When Sn₂Sm₂O₇ (Fd3̄m) is calculated with DFT-r2SCAN, the electron Fröhlich parameter α_e is 1.70, the electron polaron binding energy is 105 meV, the electron polaron effective mass is 0.48 m0, the Fröhlich polaron coupling constant for holes is 3.66, the hole polaron binding energy is 233 meV and the effective mass of the hole polaron is 4.6 m0.
When Tm₃NdS₆ (P2₁/m) is calculated with DFT-r2SCAN (remark: 4f levels left out), the calculated E_g^dir is 1.32 eV.
We ran DFT-r2SCAN on N-phase NbNaO₃ (at 300 kelvin) and found that its phonon frequency at which cumulative κ_lat reaches 50% of the total is 93 cm⁻¹ and its phonon frequency at which cumulative κ_lat reaches 90% of the total is 326 cm⁻¹.
We ran r2SCAN+U on PdCoF₆ (R3̄) (at 600 kelvin) and found that its Λ_median of heat-carrying phonons is 14 nm, its median v_g of heat-carrying phonons is 3.2 km s⁻¹ and its τ_median of heat-conducting phonons is 4.3 ps.
When Ga₃In₂As₃S₃ (Pmm2) is calculated with r2SCAN+rVV10, the average In vibrational frequency ω_av is 122 cm⁻¹, the average Ga vibrational frequency ω_av is 179 cm⁻¹, the average As vibrational frequency ω_av is 189 cm⁻¹ and the average S vibrational frequency ω_av is 237 cm⁻¹.
When Ca₄As₂S (I4̄2d) is calculated with DFT-r2SCAN, the hull distance is 17 meV/atom, the E_coh is 4.10 eV atom⁻¹ and the mass per unit volume is 3.30 g/cc.
When DySI (Pmmn) (at 300 kelvin) is calculated with r2SCAN+rVV10, the lattice contribution to the thermal conductivity parallel to a is 3.4 W m-1 K-1, the κ_L along b is 2.9 W m-1 K-1 and the lattice thermal conductivity κ_l in the c direction is 0.44 W m-1 K-1.
When low-cristobalite GaPO₄ is calculated with DFT-r2SCAN, the phonon free energy F_ph(50 K) is 94 meV/atom, the phonon free energy F_ph(100 K) is 92 meV/atom, the phonon free energy F_ph(200 K) is 83 meV/atom, the phonon free energy F_ph(298 K) is 68 meV/atom, the phonon free energy F_ph(600 K) is -8 meV/atom and the phonon free energy F_ph(1000 K) is -160 meV/atom.
We ran DFT-r2SCAN on NaTi₂As₃O₁₂ (R3̄c) (remark: has imaginary modes) and found that its electronic contribution to the dielectric constant is 3.66, its ionic dielectric constant ε_ion is 11.9, its refractive index is 1.91, its n_max − n_min is 0.038, its reflectance in the transparent region below the gap is 0.098 and its α_e is 28.3 Å³ per formula unit.
When TaCs₂Cl₆ (Fm3̄m) is calculated with r2SCAN+rVV10 and HSE06, the maximum polar LO phonon wavenumber is 317 cm⁻¹.
We ran r2SCAN+rVV10 and HSE06 on CoGd₆Cl₁₀ (P1̄) and found that its maximum polar LO phonon wavenumber is 273 cm⁻¹.
We ran r2SCAN and HSE06 on VBaS₃ (Cc) and found that its elastic modulus c11 is 58.0 GPa, its elastic modulus c12 is 28.7 GPa, its elastic modulus c13 is 15.6 GPa, its elastic modulus c22 is 55.8 GPa, its elastic modulus c23 is 20.8 GPa and its elastic modulus c33 is 97.4 GPa.